Computed values

Formula & Space group & Case & Theory & Surface energy [J/m2] \\
\hline
tetragonal PdPtSe$_{2}$ & P4$_{2}$/m & (001) surface plane & r²SCAN & 0.79 \\
orthorhombic SrGa$_{2}$Si$_{4}$ & Cmc2$_{1}$ & (011) surface plane & r²SCAN & 1.07 \\